Calculations on the reaction Ru(tmm)(CO)3 → C7H5O3Ru* + H* (by C-H scission; Ru(tmm)(CO)3 = tricarbonyl(trimethylenemethane)ruthenium) at a full inhibitor layer of 3-hexyne (bound by hexyne → C6H9* + ½ H2; 3.0 per nm²), less one molecule per cell, on pristine Pt(111) (1.67 nm² cell) with r²SCAN+rVV10 yield a Bader atomic charge of the C atom taking part in the reaction, at the transition state of -0.23 e and a Bader atomic charge of the H atom taking part in the reaction, at the transition state of 0.04 e.

Calculations on the reaction Ru(tmm)(CO)3 → C7H5O3Ru* + H* (by C-H scission; Ru(tmm)(CO)3 = tricarbonyl(trimethylenemethane)ruthenium) at a full inhibitor layer of butylphosphonic acid (bound by BuPO3H2 → PC4H10O3* + ½ H2; 5.4 per nm²), less one molecule per cell, on pristine Co(0001) (1.47 nm² cell) with r²SCAN+rVV10 (remark: an unconfirmed saddle; the inhibitors move aside, over an unknown barrier) yield a Bader atomic charge of the C atom taking part in the reaction, at the transition state of -0.41 e and a Bader atomic charge of the H atom taking part in the reaction, at the transition state of -0.06 e.

With r²SCAN+rVV10, we obtain for the reaction Hf(NMe2)4 → C8H23HfN4* + H* (by C-H scission; Hf(NMe2)4 = tetrakis(dimethylamido)hafnium) at a full inhibitor layer of benzoic acid (bound by PhCOOH → C7H5O2* + ½ H2; 2.0 per nm²) on pristine W(110) (1.48 nm² cell) a Bader atomic charge of the C atom taking part in the reaction, at the transition state of 0.60 e and a Bader atomic charge of the H atom taking part in the reaction, at the transition state of -0.26 e.

Calculations on the reaction Hf(NMe2)4 → C8H23HfN4* + H* (by C-H scission; Hf(NMe2)4 = tetrakis(dimethylamido)hafnium) at a full inhibitor layer of aniline (bound by aniline → C6H6N* + H*; 2.7 per nm²) on bare NiSi(010) slab cut from the Pnma cell with b as its shortest edge (1.13 nm² cell) with r²SCAN+rVV10 (remark: the slab has a lower form) yield a Bader atomic charge of the C atom taking part in the reaction, at the transition state of 0.56 e and a Bader atomic charge of the H atom taking part in the reaction, at the transition state of -0.55 e.

Calculations on the reaction Ru(tmm)(CO)3 → Ru(tmm)(CO)2* + CO* (Ru(tmm)(CO)3 = tricarbonyl(trimethylenemethane)ruthenium) at a full inhibitor layer of dichlorodimethylsilane (bound by SiMe2Cl2 → SiC2H5Cl2* + ½ H2; 2.5 per nm²), less one molecule per cell, on pristine Ru(0001) (1.57 nm² cell) with r²SCAN+rVV10 (remark: the inhibitors move aside, over an unknown barrier) yield a Bader atomic charge of the C atom taking part in the reaction, at the transition state of 0.76 e.